First-principles data

Formula  Symmetry  Case  Method  Remark  Isotropic ²⁹Si hyperfine parameter A_iso [MHz]  Axial spin-dipolar term b of the ²⁹Si A-tensor (A∥ = a_iso + 2b) [MHz]
β-silicon nitride  -  Ge-for-Si substitution complexed with a Mg-for-Si substitution, charge -1, spin 1/2, about Cs symmetry, nucleus: Si with 4 N at 1.72 to 1.73 Å, 1.73 Å from the atom with the most spin  PBEsol on HSE06 geometries  the isotropic part lacks core polarization  21.0  0.45
4H-silicon carbide  -  B-for-Si substitution complexed with a Ga-for-Si substitution, 4H polytype, charge -1, spin 1/2, on the hexagonal site of Si and the hexagonal site of Si, about C1 symmetry, nucleus: Si with 4 C at 1.88 to 1.90 Å, 1.89 Å from the atom with the most spin  DD-PBE0 on HSE06 geometries  the isotropic part lacks core polarization  18.1  0.32
HfSiO4  I41/amd  Sb on Hf's site, charge -2, spin 1/2, about D2d symmetry, nucleus: Si with 4 O at 1.61 to 1.63 Å, 3.66 Å from the atom with the most spin, mean of 4 alike  HSE06 hybrid DFT  this charge is never the stable one; the isotropic part lacks core polarization  1.43  -0.20
diamond cubic silicon  Fd-3m, cubic  Cu interstitial, charge 0, spin 1/2, about Td symmetry, nucleus: Si with 4 Si at 2.36 Å, 7.09 Å from the atom with the most spin, mean of 12 alike  DD-PBE0 on HSE06 geometries  probably depends on the cell's size; the isotropic part lacks core polarization  -2.09  -0.20
zinc-blende Si0.5Ge0.5  F-43m, cubic  Sn-for-Ge substitution complexed with a Si vacancy, an ordered alloy, charge -1, spin 1/2, about Cs symmetry, nucleus: Si with 3 Ge at 2.39 to 2.45 Å and 1 Sn at 2.73 Å, 4.29 Å from the atom with the most spin, mean of 2 alike  DD-PBE0 on HSE06 geometries  sensitive to the k-mesh; the isotropic part lacks core polarization  -57.2  -8.54
baddeleyite (zirconia)  -  Si-for-Zr substitution complexed with a Si-for-Zr substitution, charge -1, spin 1/2, about C1 symmetry, nucleus: Si with 6 O at 1.78 to 1.87 Å, part of the defect, 3.31 Å from the atom with the most spin  DD-PBE0 on HSE06 geometries  this charge is never the stable one; the isotropic part lacks core polarization  -94.9  -1.56
Si2N2O  Cmc21  Mn on Si's site, charge +1, spin 1, about C1 symmetry, nucleus: Si with 1 O at 1.61 Å and 3 N at 1.71 to 1.77 Å, 3.07 Å from the atom with the most spin, mean of 2 alike  PBEsol on HSE06 geometries  the isotropic part lacks core polarization  -10.7  -1.24
zirconium silicate  I41/amd, tetragonal  Al-for-Si substitution complexed with the H interstitial, charge +1, spin 1/2, about C1 symmetry, nucleus: Si with 4 O at 1.62 to 1.63 Å, 3.44 Å from the atom with the most spin  DD-PBE0 on HSE06 geometries  the isotropic part lacks core polarization  2.21  -0.36
wurtzite AlN  P63mc  Si on Al's site next to a vacancy of N, charge -3, spin 1/2, about Cs symmetry, nucleus: Si with 3 Al at 2.32 to 2.35 Å and 2 N at 2.65 to 2.66 Å, part of the defect and with the most spin  PBEsol on HSE06 geometries  the isotropic part lacks core polarization  -831  -28.1
cubic boron nitride  -  Si-for-B substitution complexed with the H interstitial, charge +1, spin 1/2, about C3v symmetry, nucleus: Si with 1 H at 1.63 Å and 4 N at 1.70 Å, part of the defect, 1.63 Å from the atom with the most spin  HSE06 hybrid DFT  this charge is never the stable one; the isotropic part lacks core polarization  19.7  -8.22
alpha-quartz silica  P3221, trigonal  Zr-for-Si substitution complexed with the F interstitial, charge 0, spin 1/2, about C1 symmetry, nucleus: Si with 4 O at 1.61 to 1.63 Å, 3.53 Å from the atom with the most spin  r²SCAN on HSE06 geometries  the isotropic part lacks core polarization  -0.06  -0.36
A-lanthanum oxide  -  Si-for-La substitution complexed with an O interstitial, charge +2, spin 1/2, about Cs symmetry, nucleus: Si with 4 O at 1.65 to 1.68 Å, part of the defect, 2.96 Å from the atom with the most spin  PBEsol on HSE06 geometries  the isotropic part lacks core polarization  1.64  -0.39
wurtzite gallium nitride  -  Ca-for-Ga substitution complexed with a Si-for-Ga substitution, charge +1, spin 1/2, about C1 symmetry, nucleus: Si with 4 N at 1.73 to 1.80 Å, part of the defect, 5.36 Å from the atom with the most spin  DD-PBE0 on HSE06 geometries  the isotropic part lacks core polarization  0.18  -0.10